## Hf3Ni2Ga (space group P4/mmm)
hybrid DFT (HSE06) results
K_0: 136 GPa